Simulation summary

Q: What does r²SCAN+rVV10 give for HoScO₂Br₂ [Pmmn] (remark: 4f moments left out)?
A: The net magnetization is 0.00 μB/atom.

Task: estimate the r2SCAN result for the Th-Fe-Ni-Pt compound ThFeNi₂Pt₂ [Cmmm].
Answer: net magnetization 0.62 μB/atom

Q: What does HSE06 give for KSrNbTcO6 [F-43m]?
A: The net magnetization is 0.00 μB/atom.

Q: What does PBE+D3 give for P₂O₂F₄ [P2₁/m]?
A: The net magnetization is 0.00 μB/atom.